Ag at the Σ3 STGB (boundary plane (111), tilt axis [1-10]) in bcc Mo, on Mo sites, solute coverage 1.45 atoms/nm² / PBEsol + Landauer transport (remark: the same calculation in r2SCAN missed its lab check on pure metals' clean boundaries; may not be converged) / specific resistance added to the clean boundary's 0 fΩ m² / specific resistance 0.773 fΩ m² / mean electron reflection probability 49.2 % / Landauer conductance per area 0.6365 ×10¹⁵ S/m²
substitutional Al on the Ni site at the Σ7(321)[-111] symmetric tilt grain boundary in CsCl-type NiAl, solute coverage of 3.26 nm⁻² / PBEsol + Landauer transport (remark: the same calculation in r2SCAN missed its lab check on pure metals' clean boundaries; the solute changed the boundary's structure; may not be converged) / specific resistance added to the clean boundary's -0.014 fΩ m² / specific resistance 0.695 fΩ m² / mean electron reflection probability 42.2 % / Landauer conductance per area 0.6068 ×10¹⁵ S/m²
silicon at a coherent Σ3 (111)[1-10] twin boundary in face-centered cubic copper, on Cu sites, solute coverage 1.51 atoms/nm² / PBEsol + Landauer transport (remark: the same calculation in r2SCAN missed its lab check on pure metals' clean boundaries; the solute hardly binds there; the solute's site lies off the boundary plane; may not be converged) / specific resistance added to the clean boundary's 0.0497 fΩ m² / specific resistance 0.0764 fΩ m² / mean electron reflection probability 7.85 % / Landauer conductance per area 1.027 ×10¹⁵ S/m²
N_i at the asymmetric 70° GB (10 -6 -4 1)/(8 -6 -2 -9), hcp Ru, MLFF-screened site, rank 42 out of 130 counting from the most stable, areal solute concentration 0.99 atoms/nm² / PBEsol + Landauer transport (remark: the same calculation in r2SCAN missed its lab check on pure metals' clean boundaries) / specific resistance added to the clean boundary's 0.072 fΩ m² / specific resistance 0.835 fΩ m² / mean electron reflection probability (incident from the (10 -6 -4 1) grain) 53.9 % / mean electron reflection probability (incident from the (8 -6 -2 -9) grain) 59.5 % / Landauer conductance per area 0.6796 ×10¹⁵ S/m²
C at the Σ9 (221)[1-10] symmetric tilt grain boundary in fcc Rh, interstitial, 4.62 solute atoms per nm² / r2SCAN + Landauer transport (remark: this method missed its lab check on pure metals' clean boundaries; may not be converged) / specific resistance added to the clean boundary's 0.126 fΩ m² / specific resistance 0.531 fΩ m² / mean electron reflection probability 54.5 % / Landauer conductance per area 1.027 ×10¹⁵ S/m²
CsCl-type RuAl bicrystal with Al-for-Ru substitution at its Σ5 (210)[001] symmetric tilt boundary, solute coverage of 2.51 nm⁻² / r2SCAN + Landauer transport (remark: this method missed its lab check on pure metals' clean boundaries; may not be converged) / specific resistance added to the clean boundary's 0.63 fΩ m² / specific resistance 2.44 fΩ m² / mean electron reflection probability 76.5 % / Landauer conductance per area 0.3141 ×10¹⁵ S/m²
Cl substituting for Co at the Σ5 (310)[001] symmetric tilt grain boundary in fluorite CoSi2, 1.12 solute atoms per nm² / PBEsol + Landauer transport (remark: the same calculation in r2SCAN missed its lab check on pure metals' clean boundaries; a lower structure may exist; may not be converged) / specific resistance added to the clean boundary's 0.040 fΩ m² / specific resistance 2.27 fΩ m² / mean electron reflection probability 64.8 % / Landauer conductance per area 0.2850 ×10¹⁵ S/m²